DFT results

crystal; system; method; remark; number of contacts from film Hf to electrode Ni, normalized by interface area [per nm²]; shortest contact distance between film Hf and electrode Ni atoms [Å]; mean separation of film Hf and electrode Ni atoms in contact across the interface [Å]
shorted Ni(001)/t-Hf0.5Zr0.5O2(100) (P42/nmc)/Ni(001) capacitor; 8 cation planes thick, ordered alloy, clamped to the polar phase's lattice, pseudocubic indices, fourfold axis in the plane along the polar phase's long axis, fcc Ni strained to fit the film, abrupt single-domain model, at the wider of its two interfaces; r²SCAN+rVV10; not checked against measurements; 11.4; 2.75; 3.10